Calculated properties

Calculations on CdS<sub>3</sub>Zn<sub>2</sub> [I-4m2, tetragonal] with PBE yield a lattice parameter a of 3.942 angstrom, a c-axis lattice parameter of 16.97 angstrom, a mass per unit volume of 4.275 g/cm3, a ⟨d<sub>NN</sub>⟩ of 2.398 angstrom and a smallest interatomic separation of 2.368 angstrom.
Calculations on the GeO<sub>4</sub>Si(010) surface [Cmmm, orthorhombic] (6.1 Å film) with PBE yield a conduction band minimum below the vacuum level of 5.4 eV.
With rVV10, we obtain for a two-dimensional structure of MoPtS<sub>3</sub>Se [Pm, monoclinic] (2 layers) (remark: doubtful) an ionization potential of 5.7 eV.
Calculations on the (001) surface of Pd3Ni [C2/c] (8.8 Å film) with LDA yield a calculated bandgap of 0.0 eV.